DFT results

Within r2SCAN+rVV10, Y4GaI5 (C2/m) is found to have an electronic DOS at the Fermi energy of 0.45 per eV per atom.